Sr2Cu7 (space group R-3m, #166) / DFT (r2SCAN) / CIELAB lightness L* 82 / CIELAB a* 5 / CIELAB b* 6 / C* 7